- the gas-phase dissociative ionization e⁻ + NHSiMe3 → SiMe3⁺ + NH + 2 e⁻, parent molecule: trimethylsilylaminyl radical: CCSD(T)//ωB97X-D3(BJ) (remark: not checked against measurements) thermochemical threshold energy at 0 K 10.15 eV